Formula	Space group	Case	Method	Remark	Highest Γ-point phonon frequency [cm^-1]
D022 TaAl3	I4/mmm	-	EAM (force field)	without LO-TO splitting	277
MoS₂	-	two-dimensional structure, -1.6% biaxial strain in its plane	GFN1-xTB (tight binding)	without LO-TO splitting	419